First-principles data

1. Cu substituting for Co at the Σ5 (310)[001] symmetric tilt grain boundary in fluorite CoSi2, solute coverage 1.12 atoms/nm²: RPBE (remark: not checked against measurements; a lower structure may exist) segregation energy at the most favourable site relative to the corresponding bulk CoSi$_{2}$ site, negative if bound -0.74 eV